Simulation summary

Calculations on F substituting for O neighboring Lu substituting for Hf (F_O–Lu_Hf) in baddeleyite-type HfO2 (charge -1, spin 1/2, on the O site with 3 Hf at a mean 2.08 Å, about C1 symmetry, nucleus: Lu with 6 O at 2.14 to 2.32 Å and 1 F at 2.23 Å, part of the defect, 4.22 Å from the atom with the most spin) with HSE06 (remark: the isotropic part lacks core polarization) yield an isotropic ¹⁷⁵Lu hyperfine coupling a of -0.20 MHz and an axial ¹⁷⁵Lu hyperfine coupling b (A∥ = a + 2b) of 0.14 MHz.